Calculated properties

formula, case, theory, remark, result
As_Ti defect 3.8 Å beneath the Si/Ti-terminated (0001) surface of Ti5Si3, -, rev-vdW-DF2, this method missed its lab check on pure metals, "substitution energy (As taken from gaseous AsH3 minus 3/2 H2, Ti returned to solid Ti) 1.44 eV"
Zr in place of one N atom 4.8 Å below the N-terminated ε-TaN(10-11) surface, Zr relaxes off the site, RPBE on rescaled rev-vdW-DF2 geometries, "the same calculation in rev-vdW-DF2 missed its lab check on pure metals; metastable, as a structure with a displaced host atom lies over 1 eV lower", "substitution energy (Zr taken from solid Zr, N returned to gaseous NH3 minus 3/2 H2) 9.94 eV"
substitutional Pd on the Ta site in amorphous Ta50N32O18, "mean across local environments, one per site", r2SCAN, not checked against measurements; a learned potential made the glass, substitution energy (against bulk Pd and bulk Ta) 0.95 eV
La on Ir's site in amorphous Ir45Ta55, mean over sites, RPBE on r²SCAN geometries, not checked against measurements; a learned potential made the glass; only 2 sites gave a value, substitution energy (against bulk La and bulk Ir) 3.72 eV